r2SCAN gives interstitial Mo in monoclinic HfO2 [P21/c] (net spin 2 μB at charge +2 and 1 μB at charge +1, in a metastable form at charge +1) (remark: such barriers missed their lab check, and real ones can be far lower) a Marcus barrier for electron capture in charge state +2 of 0.29 eV.